| crystal | space group | theory | theoretical density [g/cm³] | energy above the convex hull of competing phases [meV per atom] | cohesion energy [eV atom⁻¹] |
|---|---|---|---|---|---|
| Ba7MgO88Ta32 | P312 | r²SCAN | 7.97 | 17 | 7.24 |